Calculations on the (100) HgCd<sub>2</sub>SSe<sub>2</sub> surface (Imm2) (6.4 Å film) with HSE06@PBE yield a CBM depth below vacuum of 4.12 eV. With HSE06, we obtain for the (0001) hexagonal-diamond germanium surface (P6<sub>3</sub>/mmc) (6.7 Å film, hydrogen-capped) a CBM depth below vacuum of 3.85 eV. With PBE+D4, we obtain for the (110) chalcopyrite copper aluminum ditelluride surface (6.4 Å film) a CBM depth below vacuum of 4.90 eV. With r2SCAN, we obtain for the (010) SnPb<sub>2</sub>S<sub>2</sub>Se surface (Cm) (8.5 Å film) a CBM depth below vacuum of 3.31 eV.